Within DFT-r2SCAN, an O vacancy in amorphous InGaZnO4 of low density (4.75 g/cm³) (mean over O sites bonded to 3 In) (remark: a learned potential made the glass; not checked against measurements) is found to have an energy relative to the average O site (charge +2) of -0.25 eV.